DFT results

formula & case & functional & remark & result \\
\hline
isolated neutral K–Ga atom pair & lowest-lying state found, measured from the free-atom dissociation limit & scalar-relativistic PBE0 & not checked against measurements & interatomic potential at 0.5 Å 1122.9 eV; interatomic potential at 0.6 Å 600.4 eV; interatomic potential at 0.7 Å 348.0 eV; interatomic potential at 0.8 Å 217.5 eV; interatomic potential at 0.9 Å 142.8 eV; interatomic potential at 1 Å 95.81 eV \\
gaseous RuCl(NH2) & name: amidochlororuthenium & binary-encounter-Bethe (BEB) theory on Hartree-Fock orbitals with an ωB97M-V threshold & not checked against measurements; its ionization threshold is unsure; Hartree-Fock's electronic state may differ from DFT's & total cross section for ionization by electron impact at 10 eV 0.175 Å²; total cross section for ionization by electron impact at 12 eV 0.602 Å²; total cross section for ionization by electron impact at 15 eV 2.04 Å²; total cross section for ionization by electron impact at 20 eV 4.49 Å²; total cross section for ionization by electron impact at 30 eV 7.73 Å²; total cross section for ionization by electron impact at 50 eV 10.3 Å² \\
SiMe2(NMe2)2 adsorbed on fluorinated β-Ga2O3(010), with 2.9 terminal F and 8.7 bridging F per nm² & coverage 0.73 per nm², intact & ωB97M-V//r2SCAN+rVV10 & not checked against measurements; the surface is metastable, as it has a lower form & E_ads (negative for stable adsorption) -2.52 eV \\
freestanding 1T-ZrS2 monolayer with one O adatom & - & r2SCAN+rVV10 & the same atoms are lower as another defect; not checked against measurements & binding energy of the free neutral atom to the sheet (positive if bound) 3.41 eV \\